Simulation summary

[r2SCAN meta-GGA] Si impurity at the bcc-Mo Σ11(113)[1-10] STGB, solute coverage of one atom per 0.99 nm² (remark: not checked against measurements): segregation energy to the free surface, referenced to a substitutional solute in bulk Mo, most favourable site on either fracture surface (negative favours segregation) = -1.67 eV